Calculated properties

Cs3H2F in Cmcm, No. 63; GW (G0W0@PBEsol); reflectivity R(λ = 589 nm): 5.411 %; real part of the complex refractive index at 589 nm: 1.606; Im(ñ) at 589 nm: 0.000; real part of the complex refractive index at 193 nm: 1.680; Im(ñ) at 193 nm: 0.378
Ta5AgIn4 in P4/mmm, No. 123, P = 4 GPa; r²SCAN (remark: doubtful); reflectivity R(λ = 589 nm): 54.11 %; real part of the complex refractive index at 589 nm: 2.432; Im(ñ) at 589 nm: 3.070
CrRhNi2 in F222, No. 22, biaxial ε∥ = +2.4%, (001) plane; r²SCAN (remark: doubtful); reflectivity R(λ = 589 nm): 63.23 %; real part of the complex refractive index at 589 nm: 2.964; Im(ñ) at 589 nm: 4.065; real part of the complex refractive index at 193 nm: 0.840; Im(ñ) at 193 nm: 2.116
Bi5SiS5 in C2/m, No. 12; PBEsol; reflectivity R(λ = 589 nm): 60.82 %; real part of the complex refractive index at 589 nm: 3.974; Im(ñ) at 589 nm: 3.979; real part of the complex refractive index at 193 nm: 1.120; Im(ñ) at 193 nm: 1.337
TiNi4Pt in F-43m, No. 216, P = 10 GPa; MGGAC; reflectivity R(λ = 589 nm): 65.19 %; real part of the complex refractive index at 589 nm: 3.313; Im(ñ) at 589 nm: 4.412; real part of the complex refractive index at 193 nm: 0.906; Im(ñ) at 193 nm: 2.050
Zr4CoPt3Ge4 in Pm; r²SCAN; reflectivity R(λ = 589 nm): 50.06 %; real part of the complex refractive index at 589 nm: 3.841; Im(ñ) at 589 nm: 2.708; real part of the complex refractive index at 193 nm: 1.988; Im(ñ) at 193 nm: 2.218
ZrTi2V in P4/mmm, No. 123; PBEsol; reflectivity R(λ = 589 nm): 52.65 %; real part of the complex refractive index at 589 nm: 2.946; Im(ñ) at 589 nm: 3.052; real part of the complex refractive index at 193 nm: 0.908; Im(ñ) at 193 nm: 2.038
Pd2In3 in P-3m1, No. 164; PBEsol; reflectivity R(λ = 589 nm): 58.37 %; real part of the complex refractive index at 589 nm: 2.828; Im(ñ) at 589 nm: 3.538; real part of the complex refractive index at 193 nm: 1.235; Im(ñ) at 193 nm: 1.870